DFT results

According to rev-vdW-DF2, CH3C(CH2)C(CH3)CH3 adsorbed on the Ru(0001) surface has a smallest bond length between C of the adsorbate and Ru of the surface of 2.18 angstrom, a smallest bond length between H of the adsorbate and Ru of the surface of 1.93 angstrom, a maximum C-C bond length within the adsorbate of 1.52 angstrom and a d(C–H) in the adsorbate of 1.16 angstrom.